A Be-on-Al substitution in α-Al2O3 (charge +1, spin 1, about C1 symmetry, nucleus: O with 3 Al at 1.81 to 1.86 Å, 2.63 Å from the atom with the most spin) was studied in hybrid DFT (HSE06), where its ¹⁷O principal hyperfine coupling constant (smallest in magnitude) equals 0.14 MHz, its oxygen-17 hyperfine interaction tensor eigenvalue with the middle absolute value equals -2.12 MHz, its ¹⁷O A-tensor eigenvalue of largest magnitude equals -12.6 MHz and its core contribution to the ¹⁷O Fermi contact term equals 3.89 MHz.
Hf0.75Zr0.25O2:Si (3.12 cat%) in the monoclinic P21/c phase (fully relaxed, single Hf23Zr8SiO64 SQS) was studied in DFT-PBEsol, where its average clamped static dielectric constant equals 18.9, its lowest principal static dielectric constant at constant strain equals 16.0, its median principal value of the static relative permittivity tensor, constant strain equals 19.1 and its ε_max^S (static, largest principal value) equals 21.5.
Within r2SCAN ΔSCF, F on O's site next to a vacancy of Hf in HfSiO4 (I41/amd) (charge -1, atom: O with 1 O at 1.49 Å and 1 Si at 1.70 Å, 1.9 Å from the defect) (remark: such values missed their lab check; less sure, as charge may have moved towards the hole) is found to have an O 1s core-level shift relative to the perfect crystal of 1.57 eV and a core-hole screening component of the oxygen 1s XPS chemical shift vs. the defect-free crystal of -0.25 eV.
Within BEEF-vdW on rev-vdW-DF2 geometries, an ordered monolayer of the amine C8H19N (R-NH2 → RNH2*, R = octyl) on bare β-Ga2O3(010) (2.91 molecules per nm², 2 per cell) (remark: this kind of calculation missed its lab check; such changes were mostly too negative; includes a rearrangement of the surface) is found to have a WF shift vs. uncoated substrate (flat-band vacuum-level step) of -1.64 eV.
diffusion of the interstitial H along the coincidence interface of Al3Sc(111) with Ru(0001) (3:13 coincidence cell, rotation angle 16.1°, Ru strained by 2.7% and 2.7%) was studied in DFT-PBEsol (remark: the same calculation in r2SCAN missed its lab check; an idealized interface), where its defect segregation energy with respect to bulk Al3Sc (negative = bound) equals -0.65 eV.
An ordered monolayer of the alcohol C12H26O (R-OH → RO* + ½ H2, R = dodecyl) on clean Au(111) was studied in optB88-vdW on rev-vdW-DF2 geometries (remark: not checked against measurements; without the herringbone reconstruction; a small difference, which magnifies errors), where its differential reaction energy per molecule from 3.92 to 4.58 molecules/nm² (negative = favorable) equals -1.1 eV and its differential reaction energy per molecule from 4.58 to 5.49 molecules/nm² (negative = favorable) equals -0.3 eV.
Within optB86b-vdW, HfSSe on HfSe2 with the Se plane at the interface (Se-Hf-S upward), AbC BcA stacking (sites labeled bottom to top, uppercase for anions and lowercase for cations, strained to the same lattice parameter) (remark: not checked against measurements) is found to have a dipole potential step (upper vacuum relative to lower vacuum) of 27.9 mV, an interlayer shear mode frequency in the rigid-layer approximation of 9.2 cm-1 and an interlayer breathing frequency ωLB in the rigid-layer model of 27.3 cm-1.
Within HSE06 on r2SCAN geometries, Mn_In substitutional defect at a 30° Shockley partial with P core in InP (F-43m, No. 216) (Burgers vector 1/6⟨112⟩, line along ⟨110⟩, glide plane (111), core structure: glide set, with its core atoms paired along the line, one defect per 16.7 Å of line) (remark: the same calculation in r2SCAN missed its lab check in Si; includes the potential of a charged line, which depends on the cell) is found to have an Eb to the dislocation (q = -1, Eb > 0 attractive) of 0.38 eV.